Simulation summary

AgCa₂SbS₄ [Fmm2] by DFT-r2SCAN → strongest infrared line 254 cm-1, strongest infrared line's intensity 678 km/mol, total infrared intensity 4020 km/mol, highest polar longitudinal frequency 324 cm-1
MgCu₂SiSe₄ [I4̄2m] by DFT-r2SCAN → strongest infrared line 268 cm-1, strongest infrared line's intensity 614 km/mol, total infrared intensity 1814 km/mol, highest polar longitudinal frequency 431 cm-1
Cr₂C₃N₆ [R3̄c] by r²SCAN and HSE06 → strongest infrared line 2063 cm-1, strongest infrared line's intensity 14925 km/mol, total infrared intensity 20549 km/mol, highest polar longitudinal frequency 2226 cm-1
BaLaCuO₅B [P4bm] by r²SCAN and HSE06 → strongest infrared line 1244 cm-1, strongest infrared line's intensity 1610 km/mol, total infrared intensity 7333 km/mol, highest polar longitudinal frequency 1323 cm-1
triplite LiCuSO₄F by r²SCAN and HSE06 → strongest infrared line 1047 cm-1, strongest infrared line's intensity 919 km/mol, total infrared intensity 4602 km/mol, highest polar longitudinal frequency 1257 cm-1
PbCaO₃ [Pnma] by DFT-r2SCAN → strongest infrared line 371 cm-1, strongest infrared line's intensity 543 km/mol, total infrared intensity 3921 km/mol, highest polar longitudinal frequency 623 cm-1
Na2ZrSe3 [C2/m] by DFT-r2SCAN → strongest infrared line 142 cm-1, strongest infrared line's intensity 592 km/mol, total infrared intensity 2185 km/mol, highest polar longitudinal frequency 260 cm-1
tetragonal Na₃PS₄ by DFT-r2SCAN → strongest infrared line 527 cm-1, strongest infrared line's intensity 912 km/mol, total infrared intensity 2266 km/mol, highest polar longitudinal frequency 562 cm-1
NbIrSr₂O₆ [C2/m] by DFT-r2SCAN → strongest infrared line 588 cm-1, strongest infrared line's intensity 2861 km/mol, total infrared intensity 13423 km/mol, highest polar longitudinal frequency 757 cm-1
low-temperature monoclinic BiBaO₃ [P2₁/c] by DFT-r2SCAN → strongest infrared line 420 cm-1, strongest infrared line's intensity 856 km/mol, total infrared intensity 5600 km/mol, highest polar longitudinal frequency 526 cm-1
Al₂ZnSe₃S [P1] by DFT-r2SCAN → strongest infrared line 332 cm-1, strongest infrared line's intensity 506 km/mol, total infrared intensity 2354 km/mol, highest polar longitudinal frequency 458 cm-1
BiAgP₂S₆ [P1̄] by r²SCAN+rVV10 and r²SCAN → strongest infrared line 545 cm-1, strongest infrared line's intensity 861 km/mol, total infrared intensity 4012 km/mol, highest polar longitudinal frequency 604 cm-1
Na3P3O6N3H3·H2O [C2] by DFT-r2SCAN → strongest infrared line 3296 cm-1, strongest infrared line's intensity 1402 km/mol, total infrared intensity 13687 km/mol, highest polar longitudinal frequency 3434 cm-1
BaZnTi2O6 [C2/c] by DFT-r2SCAN → strongest infrared line 633 cm-1, strongest infrared line's intensity 2435 km/mol, total infrared intensity 10239 km/mol, highest polar longitudinal frequency 891 cm-1
Mo₂CaSrO₈ [I4̄m2] by DFT-r2SCAN → strongest infrared line 831 cm-1, strongest infrared line's intensity 3278 km/mol, total infrared intensity 7244 km/mol, highest polar longitudinal frequency 946 cm-1
SeF [P1] by r²SCAN+rVV10 and r²SCAN → strongest infrared line 489 cm-1, strongest infrared line's intensity 160 km/mol, total infrared intensity 451 km/mol, highest polar longitudinal frequency 687 cm-1
Zn(AsF6)2 [P-1] by r²SCAN+rVV10 and r²SCAN → strongest infrared line 601 cm-1, strongest infrared line's intensity 440 km/mol, total infrared intensity 3321 km/mol, highest polar longitudinal frequency 790 cm-1
LaCoN3 [P-1] by r²SCAN and HSE06 → strongest infrared line 1738 cm-1, strongest infrared line's intensity 7871 km/mol, total infrared intensity 10385 km/mol, highest polar longitudinal frequency 1862 cm-1
AlGeSe [R3̄m] by r²SCAN+rVV10 and r²SCAN → strongest infrared line 286 cm-1, strongest infrared line's intensity 514 km/mol, total infrared intensity 615 km/mol, highest polar longitudinal frequency 416 cm-1
K3OBr [Pm-3m] by r²SCAN+rVV10 and r²SCAN → strongest infrared line 270 cm-1, strongest infrared line's intensity 874 km/mol, total infrared intensity 1250 km/mol, highest polar longitudinal frequency 346 cm-1
Cr₄FeCuS₈ [F4̄3m] by r²SCAN+U and HSE06 → strongest infrared line 341 cm-1, strongest infrared line's intensity 1908 km/mol, total infrared intensity 4362 km/mol, highest polar longitudinal frequency 381 cm-1
Ti₆O₁₃H₂ [C2/m] by DFT-r2SCAN → strongest infrared line 430 cm-1, strongest infrared line's intensity 9250 km/mol, total infrared intensity 38453 km/mol, highest polar longitudinal frequency 3595 cm-1
Ti₃MgLa₄O₁₂ [P1̄] by r²SCAN+U and HSE06 → strongest infrared line 347 cm-1, strongest infrared line's intensity 2849 km/mol, total infrared intensity 22406 km/mol, highest polar longitudinal frequency 691 cm-1
Bi₂RbBr₇ [P1̄] by r²SCAN+rVV10 and r²SCAN → strongest infrared line 131 cm-1, strongest infrared line's intensity 213 km/mol, total infrared intensity 1407 km/mol, highest polar longitudinal frequency 206 cm-1
TaInO₃ [C2/m] by DFT-r2SCAN → strongest infrared line 435 cm-1, strongest infrared line's intensity 919 km/mol, total infrared intensity 6834 km/mol, highest polar longitudinal frequency 918 cm-1
AgAlS2 [P3m1] by DFT-r2SCAN → strongest infrared line 318 cm-1, strongest infrared line's intensity 1262 km/mol, total infrared intensity 2056 km/mol, highest polar longitudinal frequency 482 cm-1
davemaoite (CaSiO₃) [Pm3̄m] by DFT-r2SCAN → strongest infrared line 418 cm-1, strongest infrared line's intensity 2913 km/mol, total infrared intensity 5164 km/mol, highest polar longitudinal frequency 900 cm-1
trirutile-type Ta₂NiO₆ by PBEsol+U → strongest infrared line 278 cm-1, strongest infrared line's intensity 3938 km/mol, total infrared intensity 13639 km/mol, highest polar longitudinal frequency 860 cm-1
ScAgSe₂ [P2₁2₁2₁] by DFT-r2SCAN → strongest infrared line 179 cm-1, strongest infrared line's intensity 455 km/mol, total infrared intensity 1862 km/mol, highest polar longitudinal frequency 277 cm-1
orthorhombic Y2TiO5 [Pnma] by DFT-r2SCAN → strongest infrared line 337 cm-1, strongest infrared line's intensity 1893 km/mol, total infrared intensity 8323 km/mol, highest polar longitudinal frequency 884 cm-1
SrBi2B4O10 [P-1] by DFT-r2SCAN → strongest infrared line 1296 cm-1, strongest infrared line's intensity 2194 km/mol, total infrared intensity 16597 km/mol, highest polar longitudinal frequency 1484 cm-1
Ba₇PtB₆O₁₈ [R3̄] by DFT-r2SCAN → strongest infrared line 1120 cm-1, strongest infrared line's intensity 7480 km/mol, total infrared intensity 24787 km/mol, highest polar longitudinal frequency 1342 cm-1